Simulation summary

r2SCAN+SOC run on CuNbRu2 [P4/mmm, #123], neutral point defect Cu(Nb), simulation box of 32 atoms finished: density of states within about 0.4 eV of the Fermi level = 0.954 states/eV per atom
PBEsol run on C40 MoSi2, point defect Pd(Si), sublattice concentration 1/18 finished: substitution energy = 1.0 eV
r2SCAN run on NiAgS4 [P2/c], neutral Ni-on-Ag antisite, 24-atom cell finished: density of states within about 0.4 eV of the Fermi level = 0.466 states/eV per atom
vdW-DF2 run on Ca2AgIn, (100) film, about 10 Å thick ({110} on the underlying cubic axes) (remark: doubtful) finished: density of states within about 0.2 eV of the Fermi level = 0.718 states/eV per atom
r2SCAN run on Mn3Pd4Zn [I4/mmm, #139], point defect In(Zn), sublattice concentration 1/4 finished: substitution energy = 0.1 eV
PBEsol run on Fe3MnNi2 [P4mm, #99], (110) slab, d_slab = 6.0 Å finished: net moment = 2.2 μB/atom
r2SCAN+rVV10 run on Sn5Te7 [P-3m1, #164], point defect Bi(Sn) (site 2 of 3), sublattice concentration 1/15 finished: lattice constant a = 4.283 Å, lattice constant c = 24.15 Å, mean distance from the doped site to its 6 nearest neighbours = 3.147 Å, change in volume per atom = 0.784 %
r2SCAN+D3(BJ) run on 4Ha-NbSe2, point defect Al(Nb) (site 3 of 3), sublattice concentration 1/12 finished: density of states within about 0.4 eV of the Fermi level = 0.671 states/eV per atom
PBEsol run on CaMgP2Sr, thin film exposing the (110) face, roughly 8 angstroms thick, using the ordered phase's crystallographic axes, outermost calcium atoms replaced by cadmium finished: computed band gap = 0.9 eV
GFN1-xTB (tight binding) run on Mo4Se10Ta [P1, #1], point defect W(Mo) (site 3 of 4), sublattice concentration 1/8 finished: density of states within about 0.4 eV of the Fermi level = 0.588 states/eV per atom
r2SCAN run on F7SrTa [P21/m, #11], (010) slab, d_slab = 7.2 Å finished: electron affinity = 3.3 eV
OFR2 run on O2RbTm [R-3m, #166] finished: computed band gap = 0.0 eV
HSE06 run on Al2Ga2P3Sb [Amm2, #38], point defect Sn(Sb), sublattice concentration 1/4 (remark: doubtful) finished: net spin moment of the cell = 0.000 μB, largest spin moment on one atom = 0.000 μB
PET-OMat-S (machine-learned potential) run on La2Pd2Cu [Immm] finished: shear modulus (Hill average) = 16.46 GPa, Young's modulus (Hill average) = 45.93 GPa, Poisson's ratio (Hill average) = 0.395, longitudinal speed of sound in a polycrystal = 3.411 km/s, transverse speed of sound in a polycrystal = 1.420 km/s, elastic Debye temperature = 169.3 K
SevenNet-0 (machine-learned potential) run on BaPd2Sr2 [Cmc21, #36], (100) slab, d_slab = 4.5 Å finished: surface energy = 0.3 J/m2
HISS run on Ca2MoO5 [C2, #5], point defect Sr(Ca), sublattice concentration 1/8 finished: computed widest gap near the Fermi level = 5.284 eV, computed gap between filled and empty levels = 5.284 eV